DFT results

Compound	System	Method	Remark	Result
Rh(hfac)(CO)2 adsorbed on Rh(111) precovered with 10.2 Si per nm²	1.57 nm² cell, hfac: hexafluoroacetylacetonate	r²SCAN+rVV10//rev-vdW-DF2	the same calculation in rev-vdW-DF2 missed its lab check on clean surfaces; the surface itself rearranges; the slab's lower magnetic state isn't used; it binds differently on the clean surface	coverage-induced change in adsorption energy from the clean surface (positive if weaker) 0.43 eV
the gas-phase dissociative electron attachment e⁻ + BMe2(NiPr2) → BMe(NiPr2) + CH3⁻	-	r²SCAN-D4//ωB97X-D3(BJ)	not checked against measurements	thermochemical onset at 0 K 3.97 eV
gas-phase oxidative addition NbCp(CO)3 + CH4 → NbH(CH3)Cp(CO)3	-	ωB97X-D3(BJ)	-	Nb partial charge in the first reactant (Hirshfeld scheme) 0.40 e; reacting C-H bond distance in reactant 2 1.10 Å; Mayer bond index for the C-H bond that reacts in the second reactant 1.00; net atomic charge of C in the second reactant from Hirshfeld analysis -0.17 e
GaMe3 adsorbed on bare tetragonal SrTiO3(001), SrO-ended	coverage 0.83 per nm², intact	r²SCAN+rVV10	the real surface's reconstruction is left out	E_def,surf 0.23 eV; adsorbate preparation energy 0.66 eV; adsorbate-surface interaction energy E_int at the adsorbed geometry -3.25 eV; nonlocal correlation contribution to the adsorption energy (dispersion) -0.39 eV